First-principles data

CaZrSb [P4/nmm]
functional: r²SCAN+rVV10
remark: metallic, and in good metals electrons carry most of the heat
electronic thermal conductivity at 300 K from the Wiedemann–Franz law (r2SCAN): 28 W/m·K
B/G: 1.69
longitudinal wave speed cL: 4.73 km/s
transverse sound velocity: 2.72 km/s
average sound velocity: 3.02 km/s
Debye temp.: 302 K
lower limit of lattice thermal conductivity: 0.64 W/m·K

Zr2CSb [#194]
functional: DFT (r2SCAN)
electron occupation of the 4d subshell per zirconium atom: 3.0
electron occupation of the 2p subshell per carbon atom: 3.3
occupied C 2p band centre relative to EF: -3.31 eV
electron occupation of the 5s subshell per antimony atom: 1.6
occupied Sb 5s band centre relative to EF: -9.87 eV
electron occupation of the 5p subshell per antimony atom: 3.5

KGd2CuMo4O16 [#15]
functional: DFT (r2SCAN)
electron DOS mass mde: 3.3 mₑ
CB effective density of states at 300 K: 1.5e+20 per cm³
separation between the lowest conduction band and the next one of the same spin: 0.00 eV
hole DOS effective mass: 19 mₑ
effective density of states in the valence band at 300 K: 2.1e+21 per cm³
energy offset ΔE to the next same-spin valence band: 0.00 eV

SrBiO2Cl [#63]
functional: r²SCAN shifted to the HSE06 gap
direct absorption edge (α = 1 μm⁻¹): 4.97 eV
calculated E_onset − Eg: 0.48 eV
direct absorption edge (α = 10 μm⁻¹): 5.23 eV
linear absorption coefficient (direct transitions, 589 nm): 0.00 per μm
photovoltaic efficiency limit of a 0.5 μm film from direct optical transitions: 0.0 %